Simulation summary

SnSiO$_{4}$ in Cmmm, neutral interstitial Li atom, vs. pure elements, 24 atoms/cell
functional: DFT-LDA
remark: doubtful: it includes the strain energy of another functional's geometry
defect formation energy: 0.26 eV

CdSnF6 in R-3, neutral Cu interstitial, 32-atom cell, from the pure elements
functional: GGA-PBEsol
remark: doubtful: it includes the strain energy of another functional's geometry
defect formation energy: 2.28 eV

cubic Laves phase HfZn$_{2}$, neutral vacant Zn site, in the zinc-rich limit, using a cell of 24 atoms
functional: GGA-PBE
remark: doubtful: it includes the strain energy of another functional's geometry
defect formation energy: 1.60 eV

Cd4S3Se in P3m1, neutral Cu interstitial, 32-atom cell, from the pure elements
functional: GGA-PBEsol
defect formation energy: 1.81 eV

NbWS$_{2}$Se$_{2}$ in P-6m2, neutral vacant Se site, vs. pure elements, 24 atoms/cell
functional: PBE+D3(BJ)
defect formation energy: 2.42 eV

ScAlN$_{2}$ in P4/mmm, neutral vacant N site (next to 4 Al and 2 Sc), vs. pure elements, 32 atoms/cell
functional: MACE-MPA-0 (machine-learned potential)
defect formation energy: 1.36 eV

EuCoPdAl$_{9}$ in P-6m2, neutral Pd interstitial, vs. pure elements, 24 atoms/cell
functional: GGA-PBEsol
defect formation energy: -0.61 eV

Na$_{2}$ZnTaO$_{4}$ in P-6m2, neutral vacant Ta site, vs. pure elements, 32 atoms/cell
functional: PET-OMat-S (machine-learned potential)
defect formation energy: 3.61 eV

PtAgCu$_{3}$ in R3m, neutral Pt-on-Ag antisite defect, vs. pure elements, 35 atoms/cell
functional: GGA-PBE
defect formation energy: -0.17 eV

TaNb$_{2}$Al$_{9}$ in Immm, neutral vacant Nb site, vs. pure elements, 36 atoms/cell
functional: GGA-PBEsol
defect formation energy: 2.51 eV

NaAlTe2 in Amm2, neutral Al-on-Na antisite, 36-atom cell, from the pure elements
functional: PBE+D3(BJ)
defect formation energy: 0.44 eV

Ag9InGaBi in P3, neutral Ag vacancy (next to 8 Ag, 1 Bi, 1 Ga and 2 In), 36-atom cell, from the pure elements
functional: PET-OMat-S (machine-learned potential)
defect formation energy: 0.38 eV

ilmenite-type LiTaO3 in R-3, neutral Li interstitial, 40-atom cell, from the pure elements
functional: GGA-PBEsol
remark: doubtful: it includes the strain energy of another functional's geometry
defect formation energy: -0.01 eV

L11 PtPd, neutral Pd-on-Pt antisite defect, in the palladium-rich limit, using a cell of 32 atoms
functional: GGA-PBEsol
defect formation energy: 0.01 eV

Pd in Fm-3m, neutral H interstitial, 27-atom cell, from the pure elements
functional: SevenNet-0 (machine-learned potential)
defect formation energy: -0.27 eV

GaAlP$_{2}$ in R3m, neutral Al-on-P antisite defect (next to 1 Al and 3 Ga), vs. pure elements, 28 atoms/cell
functional: r²SCAN
remark: doubtful: it includes the strain energy of another functional's geometry
defect formation energy: 3.94 eV